Computed values

With vdW-DF2, we obtain for HfNbPt14 (Cmmm, No. 65) (remark: doubtful: it includes the strain energy of another functional's geometry) an energy of mixing from HfPt7 and NbPt7 in the I4/mmm structure of -0.182 meV/atom.